Computed values

MgTa2O6 (P42/mnm), (001) surface, 4.6 Å film by DFT (LDA) (remark: doubtful: it includes the strain energy of another functional's geometry) => surface formation energy 3.24 J/m2
(11-20)-oriented NiCoMoSi<sub>3</sub> surface (R3m), 3.8 Å thick film by PET-OMat-S (machine-learned potential) => surface formation energy 1.57 J/m2
MoP (molybdenum phosphide) (P-6m2), (11-20) slab, 8.0 Å thick film by DFT-PBEsol => surface formation energy 2.77 J/m2
(11-20)-oriented ZnHgMgTe<sub>3</sub> surface (P3m1), 6.7 Å thick film by DFT (r2SCAN) => surface formation energy 0.28 J/m2
(11-20)-oriented Zn<sub>2</sub>MgS<sub>2</sub>Se surface (P3m1), 4.0 Å thick film by PET-OMAD-S (machine-learned potential) => surface formation energy 0.35 J/m2
Cu3Ga (P63/mmc), (0001) surface, 4.3 Å film by revPBE+D3(BJ) (remark: doubtful: it includes the strain energy of another functional's geometry) => surface formation energy 2.12 J/m2
(10-10)-oriented WTa<sub>2</sub>N<sub>3</sub> surface (P-62m), 8.9 Å thick film by PET-MAD-S 1.6 (machine-learned potential) => surface formation energy 2.96 J/m2
InSe (indium monoselenide) (Pnnm), (010) slab, 5.5 Å thick film by DFT-PBEsol => surface formation energy 0.43 J/m2
(001)-oriented NiPd surface (Pmmn), 16.2 Å thick film by DFT-PBE => surface formation energy 1.57 J/m2
(100)-oriented β-lithium gallium oxide surface, 10.8 Å thick film by MACE-MPA-0 (machine-learned potential) => surface formation energy 1.21 J/m2
(001)-oriented B11 AgZr surface, 6.5 Å thick film by PET-OMAD-S (machine-learned potential) => surface formation energy 2.33 J/m2
GaSb (I-4m2), (100) surface, 13.9 Å film by DFT-PBEsol (remark: doubtful: it includes the strain energy of another functional's geometry) => surface formation energy 0.47 J/m2
ZrTiC2 (R-3m), (11-20) surface, 9.6 Å film by DFT (r2SCAN) (remark: doubtful: it includes the strain energy of another functional's geometry) => surface formation energy 3.42 J/m2
HfZrO<sub>4</sub> (HZO) (P2<sub>1</sub>/m), (010) slab, 3.6 Å thick film by PET-MAD-S 1.6 (machine-learned potential) => surface formation energy 1.10 J/m2
(11-20)-oriented PbSi<sub>2</sub> surface (P3m1), 4.2 Å thick film by RPBE => surface formation energy 0.49 J/m2
(11-20)-oriented V<sub>2</sub>CAs surface (P6<sub>3</sub>/mmc), 6.1 Å thick film by SevenNet-0 (machine-learned potential) => surface formation energy 1.96 J/m2
rock-salt YN (Fm-3m), (001) surface, 4.9 Å film by DFT-PBE => surface formation energy 0.95 J/m2
AgCuAl (Imm2), (100) surface, 9.1 Å film by DFT (r2SCAN) => surface formation energy 1.46 J/m2
MnAs (Pnma), (001) surface, 11.9 Å film by DFT-PBEsol => surface formation energy 1.66 J/m2
(010)-oriented Ti<sub>2</sub>N<sub>2</sub>O surface (Cmc2<sub>1</sub>), 12.0 Å thick film by DFT-PBEsol => surface formation energy 1.42 J/m2
ErTaO4 (I-4m2), (100) surface, 4.0 Å film by DFT-PBEsol => surface formation energy 0.56 J/m2
(010)-oriented AuCoSe<sub>4</sub> surface (P2<sub>1</sub>/c), 6.0 Å thick film by RPBE (remark: doubtful: it includes the strain energy of another functional's geometry) => surface formation energy 0.18 J/m2
(001)-oriented Ni<sub>4</sub>Fe<sub>3</sub> surface (C2/m), 11.6 Å thick film by EAM (force field) => surface formation energy 1.93 J/m2
(11-20)-oriented ZnCdSe<sub>2</sub> surface (R3m), 4.1 Å thick film by DFT-PBEsol => surface formation energy 0.29 J/m2
W (tungsten), (110) slab, 6.7 Å thick film by DFT (r2SCAN) (remark: doubtful: it includes the strain energy of another functional's geometry) => surface formation energy 3.58 J/m2; vs experimental value: W (Im-3m): mean surface energy 2.9 J/m² (crystal-vapor)
(110)-oriented GeSiO<sub>4</sub> surface (C222<sub>1</sub>), 10.2 Å thick film by RPBE (remark: doubtful: it includes the strain energy of another functional's geometry) => surface formation energy 0.88 J/m2
L12 ScAl3 (Pm-3m), (111) surface, 7.1 Å film by WC (remark: doubtful: it includes the strain energy of another functional's geometry) => surface formation energy 1.40 J/m2
(10-10)-oriented CdMg<sub>2</sub>O<sub>3</sub> surface (P-3m1), 10.6 Å thick film by DFT (r2SCAN) (remark: doubtful: it includes the strain energy of another functional's geometry) => surface formation energy 2.73 J/m2
orthorhombic PtSi (Pnma), (010) surface, 7.2 Å film by DFT-PBE => surface formation energy 1.55 J/m2
(11-20)-oriented WC-type niobium mononitride surface, 7.3 Å thick film by DFT-PBE (remark: doubtful: it includes the strain energy of another functional's geometry) => surface formation energy 3.03 J/m2
(11-20)-oriented AlInPSb surface (R3m), 4.3 Å thick film by SevenNet-l3i5 (machine-learned potential) => surface formation energy 0.45 J/m2
(100)-oriented NiPdGe<sub>2</sub> surface (Pmn2<sub>1</sub>), 5.3 Å thick film by DFT-PBE (remark: doubtful: it includes the strain energy of another functional's geometry) => surface formation energy 1.17 J/m2